{"compound": "monoclinic ordered Ge0.5Si0.5O2", "space_group": "No. 5", "system": "-0.5% strain applied along the [001] axis", "method": "PBEsol", "mean electron effective mass [electron masses]": 0.63}
{"compound": "orthorhombic HfAl2BaO6", "space_group": "No. 44", "method": "LDA", "mean electron effective mass [electron masses]": 1.35}
{"compound": "tetragonal TiMnCu2S4", "space_group": "No. 121", "method": "PBE", "remark": "not the ground state; doubtful", "mean electron effective mass [electron masses]": 0.82}
{"compound": "InSc3AlN5", "space_group": "Cm", "method": "r2SCAN", "mean electron effective mass [electron masses]": 0.51}
{"compound": "tetragonal AlScYN3", "space_group": "No. 107", "method": "PBE", "mean electron effective mass [electron masses]": 0.23}
{"compound": "monoclinic ordered Hg0.5Zn0.5S", "space_group": "No. 3", "system": "+2.4% strain applied along the [001] axis", "method": "PBE", "mean electron effective mass [electron masses]": 0.12}
{"compound": "rhombohedral WZrLi2O6", "space_group": "No. 146", "system": "-1% (0001) biaxial strain", "method": "PBEsol", "remark": "doubtful: the result may have an error that comes from the set-up or the analysis", "mean electron effective mass [electron masses]": 1.26}
{"compound": "tetragonal mercurous bromide (HgBr)", "space_group": "No. 139", "system": "applied [110]–[001] shear of +3.38%", "method": "r2SCAN+D3(BJ)", "mean electron effective mass [electron masses]": 0.35}
{"compound": "tetragonal In3P2As", "space_group": "No. 119", "method": "r2SCAN+D4", "mean electron effective mass [electron masses]": 0.05}
{"compound": "Ba2TiSnO6", "space_group": "P4/mmm", "system": "-2.4% uniaxial strain along [001]", "method": "SCAN", "mean electron effective mass [electron masses]": 0.40}
{"compound": "Ge5Se2Te3", "space_group": "R-3m", "method": "r2SCAN", "remark": "doubtful: the gap is so narrow that the bands may be inverted", "mean electron effective mass [electron masses]": 0.09}
{"compound": "monoclinic GeSi2N4", "space_group": "No. 6", "system": "+3% strain applied along the [100] axis", "method": "GFN1-xTB (tight binding)", "mean electron effective mass [electron masses]": 0.85}